Q: What does DFT-r2SCAN give for Y4C2TeS in P-6m2?
A: The ρλ product along the least favorable axis is 483 ×10⁻¹⁶ Ω m².

Q: What does DFT-r2SCAN give for PdRhAs in P4/nmm, No. 129?
A: The atomic volume is 15.5 Å3/atom.